compound, case, theory, remark, "Zr 3d5/2 core ionization energy (relative to the vacuum level of the surface with no adsorbate, calibrated using one experimental peak) [eV]"
OH-terminated m-ZrO2(-111) (4.5 bridging OH nm⁻²), "surface Zr atom (bonded to 6 O, and to O of the adsorbate; 1.6 Å below the adsorbate-free surface's top heavy atom) beside intact adsorbed N2O, adsorbed at an areal density of 0.75/nm²", r2SCAN ΔSCF on r2SCAN+rVV10 geometries, "its lab check passed, but had no case like this; its calibration, in a metal, may not carry over; less sure for a transition metal in a compound", 185.92